Computed values

1. wurtzite GaN in P63mc, Mn on Ga's site next to Zn on Ga's site, in its lowest form at each charge: DFT-r2SCAN (remark: not checked against measurements) lowest principal value of the elastic dipole (positive if it expands the crystal) (charge +1, Fermi level at the valence band top) -1.8 eV, middle principal value of the elastic dipole (positive if it expands the crystal) (charge +1, Fermi level at the valence band top) 1.3 eV, highest principal value of the elastic dipole (positive if it expands the crystal) (charge +1, Fermi level at the valence band top) 1.3 eV
2. wurtzite AlN in P63mc, Hf on Al's site next to Mg on Al's site, in its lowest form at each charge: HSEsol (remark: not checked against measurements) lowest principal value of the elastic dipole (positive if it expands the crystal) (charge +1, Fermi level at the valence band top) 15.4 eV, middle principal value of the elastic dipole (positive if it expands the crystal) (charge +1, Fermi level at the valence band top) 18.0 eV, highest principal value of the elastic dipole (positive if it expands the crystal) (charge +1, Fermi level at the valence band top) 18.2 eV